{"formula": "Sr2Sb2Te", "case": "(101) film, about 12 Å thick (on the ordered crystal's own axes), with As for the outermost Sb", "xc": "HSEsol+SOC", "remark": "doubtful: so small a gap may close between the k-points", "computed bandgap [eV]": 0.02}
{"formula": "SnCoGe", "sg": "#216", "case": "(1 1 0) facet, d_slab = 10.4 Å", "xc": "r²SCAN", "computed bandgap [eV]": 0.00}
{"formula": "YbOBr", "sg": "#129", "xc": "sX-LDA", "remark": "4f levels left out", "computed bandgap [eV]": 5.32}
{"formula": "MnFeGe", "sg": "#62", "case": "(0 0 1) facet, d_slab = 11.2 Å", "xc": "HSE", "computed bandgap [eV]": 0.00}
{"formula": "HfZr5GaSb2", "sg": "#38", "xc": "HISS", "computed bandgap [eV]": 0.00}
{"formula": "RbK2PtO4", "sg": "#119", "xc": "HSE", "computed bandgap [eV]": 0.00}
{"formula": "CaFeC", "sg": "#129", "case": "(1 0 1) facet, d_slab = 12.6 Å", "xc": "HSE12s", "computed bandgap [eV]": 0.00}
{"formula": "Rb2LiRhBr6", "sg": "#164", "case": "(11-20) facet, d_slab = 10.9 Å", "xc": "HISS", "computed bandgap [eV]": 3.43}
{"formula": "MgTiAu4", "sg": "#123", "xc": "MGGAC", "computed bandgap [eV]": 0.00}
{"formula": "Cs3KRb2S6", "sg": "#44", "xc": "r²SCAN", "computed bandgap [eV]": 2.10}
{"formula": "CrAs2", "sg": "#36", "xc": "BLYP", "computed bandgap [eV]": 0.00}
{"formula": "CaFePN", "sg": "P4/nmm", "case": "(100) surface, 5.4 Å film", "xc": "r²SCAN", "computed bandgap [eV]": 0.00}
{"formula": "YNbN2O", "sg": "Pmc21", "case": "(010) surface, 18.5 Å film", "xc": "HSE", "computed bandgap [eV]": 3.09}
{"formula": "Mg5YAg6", "sg": "#10", "xc": "optB88-vdW", "computed bandgap [eV]": 0.00}
{"formula": "BaCuCrTe3", "sg": "#11", "case": "(0 1 0) facet, d_slab = 6.3 Å", "xc": "HSE", "remark": "doubtful: the k-points may have missed a band edge, or a crossing of bands", "computed bandgap [eV]": 0.26}
{"formula": "Sc2O", "case": "thin (101)-oriented layer, thickness ≈ 12 Å, La substituted for the outermost Sc", "xc": "HISS+SOC", "computed bandgap [eV]": 0.00}
{"formula": "BiSbSeTe2", "sg": "Cm", "xc": "PBE0@PBE", "computed bandgap [eV]": 1.25}
{"formula": "NaLiV2Se3S", "sg": "C2/m", "xc": "evGW@r2SCAN", "computed bandgap [eV]": 0.72}
{"formula": "InGaSe2", "sg": "#156", "case": "nanosheet, 2 layers thick", "xc": "rev-vdW-DF2", "computed bandgap [eV]": 0.92}
{"formula": "La2AgSi2", "sg": "#12", "xc": "HSEsol", "computed bandgap [eV]": 0.00}
{"formula": "MoW5Fe2S8", "sg": "#1", "xc": "HSE", "remark": "doubtful: the cells may be in different spin or electronic states, so their differences needn't come from the stated change", "computed bandgap [eV]": 0.81}
{"formula": "Cr2TaNbC4", "sg": "#166", "xc": "r²SCAN", "computed bandgap [eV]": 0.00}
{"formula": "MnAsSe", "case": "(001) film, about 8 Å thick (on the ordered crystal's own axes)", "xc": "HSE", "computed bandgap [eV]": 0.00}
{"formula": "MgRhCoSi", "sg": "F-43m", "case": "(110) surface, 8.2 Å film", "xc": "r²SCAN", "computed bandgap [eV]": 0.00}
{"formula": "VPt", "sg": "#123", "case": "(1 1 0) facet, d_slab = 13.2 Å", "xc": "GGA-PBEsol", "computed bandgap [eV]": 0.00}
{"formula": "laurionite-type SrHOI", "case": "(0 1 0) facet, d_slab = 10.5 Å", "xc": "HSE", "computed bandgap [eV]": 4.35}
{"formula": "In4AlP2As3", "sg": "#8", "case": "(0 1 0) facet, d_slab = 6.3 Å", "xc": "HISS", "computed bandgap [eV]": 1.35}
{"formula": "MgAl2B6", "sg": "#191", "case": "(10-10) facet, d_slab = 9.1 Å", "xc": "HSE", "computed bandgap [eV]": 0.00}
{"formula": "Ra4TeSH4", "sg": "#65", "xc": "MS2", "computed bandgap [eV]": 2.23}
{"formula": "In2TeMoO8", "sg": "#65", "case": "(0 1 0) facet, d_slab = 3.5 Å", "xc": "HSE", "remark": "doubtful: the cell's symmetry or starting geometry may have kept it from a lower structure", "computed bandgap [eV]": 0.40}
{"formula": "Pd4Ag", "sg": "Immm", "case": "(110) surface, 9.0 Å film", "xc": "HISS", "computed bandgap [eV]": 0.00}
{"formula": "PbTe", "sg": "#194", "case": "(11-20) facet, d_slab = 11.2 Å", "xc": "HSE", "computed bandgap [eV]": 0.30, "expt.": "bulk PbTe (cubic, Fm-3m): band gap 0.29 eV (300 K)"}